We ran vdW-DF2 on the MoF6 adsorption complex on clean Cu(111) (intact molecule, surface coverage 1.14 nm^-2) and found that its shortest bond from adsorbate F to surface Cu is 2.15 Å.